{"compound": "cubic ordered K0.75Li0.25", "space_group": "#225", "method": "GGA-PBEsol", "bulk modulus [GPa]": 5}
{"compound": "aluminium arsenide", "system": "(111) in-plane biaxial strain of +2%, no out-of-plane cell relaxation", "measured": "unstrained AlAs (zincblende, F-43m): electron mass 0.35 m_e (X minimum)", "method": "MS2", "electron effective mass [m_e]": 0.33}